Simulation summary

compound; space group; system; method; remark; result
AuNi₄La; P-6m2, #187; -; MACE-MPA-0 (machine-learned potential); -; "C44 54.50 GPa; VRH Poisson's ratio 0.327; polycrystalline P-wave velocity 4.340 km/s; transverse wave speed cT in a polycrystalline solid 2.199 km/s; θD from the mean sound velocity 291.1 K"
InAgNi; P3m1, #156; uniaxially strained by +1% along [1-100]; rSCAN; -; electronic density of states near the Fermi level (within about 0.2 eV) 0.458 states/eV per atom
HfSr₂O₄; I4/mmm, #139; with the lattice vectors of Sr₂TiO₄; DFT (r2SCAN); -; computed smallest direct gap 4.679 eV
Fe₄Cr; C2/m, #12; uniaxially strained by +1.2% along [001]; MACE-MPA-0 (machine-learned potential); -; cell volume per atom 11.9 Å^3/atom
FeMo₃N₄; P2/m, #10; -; MACE-MPA-0 (machine-learned potential); -; bulk modulus B 348 GPa
ordered Mg₀.₅Cd₀.₅SnO₃; R3, #146; -; DFT-PBE; -; bulk modulus B 132 GPa
GaIn₃Ag₃Au; Amm2, #38; (010) in-plane biaxial strain of -3%, no out-of-plane cell relaxation; DFT-PBEsol; -; electronic density of states near the Fermi level (within about 0.2 eV) 0.318 states/eV per atom
ordered Cd₀.₂Zn₀.₈S; R3m, #160; -; PET-MAD-S 1.6 (machine-learned potential); -; "isotropic shear modulus μ (Hill approximation) 28.09 GPa; modulus of elasticity (Hill average) 74.44 GPa; C11 109.3 GPa; C12 53.37 GPa; C13 44.18 GPa; C33 136.5 GPa"
InGa4P3Sb2; Cm; -; DFT-PBE; -; E_form -0.24 eV per atom
Al₂NP; P-3m1, #164; -; DFT (r2SCAN); doubtful; E_form -0.33 eV per atom
MoTe2; -; sheet, +2% biaxial strain in its plane; DFT (LDA); -; VBM depth below vacuum 5.24 eV
ordered LiGa₀.₅Al₀.₅O₂; C2/m, #12; biaxial ε∥ = +3%, (001) plane; DFT-PBE; -; computed smallest direct gap 4.479 eV